Calculated properties

We ran GGA-PBEsol on Co segregant at the N-terminated Mo(110)/TiN(111) coincidence interface (one impurity atom per 0.98 nm², near-coincidence match of 14:13 surface cells, in-plane rotation 0.8°, misfit accommodated by straining TiN 0.2% and -2.7%) (remark: not checked against measurements; an idealized interface, with no sites tried inside the TiN) and found that its segregation energy at the preferred site with respect to the substitutional position in bulk Mo (negative = exothermic) is -0.41 eV.
When Cr at the Σ7 (321)[-111] symmetric tilt grain boundary in bcc Mo (Mo substitutional site, 2.9 Å off the boundary plane, 1 solute/0.93 nm²) is calculated with r²SCAN (remark: this method missed its lab check), the segregation energy relative to a substitutional site in bulk Mo (negative = favorable segregation) is -0.08 eV.